First-principles data

Crystal, Symmetry, System, Method, Remark, Result
amorphous-phase Ga2O3, -, "Ga atom (bonded to 4 O; 3.51 Å from the defect) at an O vacancy holding two H (charge +2; as one H on metal and a hydroxyl; the missing O was bonded to 3 Ga; nearest metals Ga at 1.8 Å, Ga at 1.8 Å, Ga at 2.6 Å, Ga at 3.1 Å and Ga at 3.5 Å)", DFT (r2SCAN), "not checked against measurements; a learned potential made the glass; without the cell's charged background, about 0.2 eV higher per unit of positive charge; with the core hole its sign may differ", "initial-state contribution to the Ga 1s binding energy shift from the average over Ga atoms in the defect-free film 0.34 eV; ΔE_B(Ga 1s, initial state) with respect to the same site in the defect-free cell 0.02 eV"
monoclinic HfO2, "P21/c, #14", "sulfur replacing oxygen, on the O site with 3 Hf neighbours at a mean 2.08 Å, net spin 1 μB at charge +5 and 0 μB at charge +4", hybrid DFT (HSE06), it has rearranged away from the named sites; one charge is never the lowest (negative U); the same atoms are lower as another defect; an unsure charge correction; such values missed their lab check, "E_rel (q = +5, from the q = +4 geometry) 1.18 eV; mean number of phonons emitted (Huang–Rhys factor) on relaxing in charge state +5 from the charge +4 geometry 30; effective phonon energy ħΩ in charge state +5, along the +5/+4 configuration coordinate 34 meV; E_rel (q = +4, from the q = +5 geometry) 1.36 eV; mean number of phonons emitted (Huang–Rhys factor) on relaxing in charge state +4 from the charge +5 geometry 49; effective phonon energy ħΩ in charge state +4, along the +5/+4 configuration coordinate 24 meV"
SiH2I2 adspecies on the Si termination of NiSi2(111), -, -, rev-vdW-DF2, -, "change in zero-point energy upon adsorption 0.01 eV; net Bader charge of the adsorbate 0.01 e; adsorbate-induced work function change, one adsorbate per 1.15 nm² -0.23 eV; largest harmonic frequency of the adsorbed species 2188 cm⁻¹"
a-SiO2 with a surface OH coverage of 4.1 per nm², -, "reaction O-H* + RuO4 → O-RuO3(OH)* at a full inhibitor layer of butanoic acid (bound by nPrCOOH + OH* → C4H7O2* + H2O; 3.4 per nm²), 1.45 nm² cell", optB88-vdW//r2SCAN+rVV10, not checked against measurements; an unconfirmed saddle; one patch of a glass that a learned potential made; the slab has a lower form, "apparent barrier (transition state vs. separated reactants) 1.38 eV; transition-state energy relative to the adsorbed state 1.98 eV; increase in TS energy caused by the inhibitor, relative to the uninhibited surface, each at its best site 0.84 eV"
isolated Y atom on free-standing monolayer h-BN with a four-atom hole (one N and its 3 neighbours) passivated by one H on each of its 6 rim atoms, -, -, RPBE on r2SCAN+rVV10 geometries, not checked against measurements, "ΔE‡ for passage through the sheet, relative to the landing site 1.04 eV; ΔE‡ for passage through the sheet from the most stable site 0.91 eV"
F-atom loss on electron ionization of gaseous PF3 (products: PF2⁺ + F + 2 e⁻), -, -, ωB97M-V//ωB97X-D3(BJ), not checked against measurements, thermochemical reaction threshold ΔE(0 K) 14.38 eV
gaseous HfCl2(NEtMe)⁺, -, "singlet, rearranged, cation of: dichloro(ethylmethylamido)hafnium", ωB97X-D3(BJ), -, ZPVE 3.082 eV
one Co atom adsorbed on 4% biaxially tensile-strained free-standing pristine graphene, -, -, r2SCAN+rVV10, this method missed its lab check, "binding energy at the global-minimum site with respect to the free atom, positive if bound 1.16 eV; penetration transition-state energy vs. free atom 3.26 eV; relative energy of the deepest site (zero: Co atom in its bulk) 3.74 eV; E_TS for penetration vs. bulk Co 8.16 eV"
"benzotriazole adsorbed on W(110), with half a layer of O in threefold hollows (2×1)", -, "coverage 0.88 per nm², intact", vdW-DF2, -, shortest bond from adsorbate N to surface W 2.15 Å
CHCNH2 adsorbed on Ni/Si-terminated NiSi(111), -, -, r2SCAN+rVV10//rev-vdW-DF2, the same calculation in rev-vdW-DF2 missed its lab check, "adsorption energy E_ads (negative = bound) -3.56 eV; reaction energy to form it from the gases CH4, NH3 and H2 2.02 eV"
gas-phase dissociative electron attachment e⁻ + ZnMe2(py) → ZnMe(py) + CH3⁻, -, py: pyridine, PBE0-D3(BJ)//ωB97X-D3(BJ), not checked against measurements, thermochemical reaction threshold ΔE(0 K) 2.91 eV
the Al adatom on Al-terminated C15 Al2Sc(111), -, "ideal cut, lowest-energy termination", DFT (r2SCAN), not checked against measurements; uses lower magnetic states in which it wasn't relaxed, "E_form^eff (T = 300 °C, vs. bulk crystal at exact stoichiometry) 0.83 eV"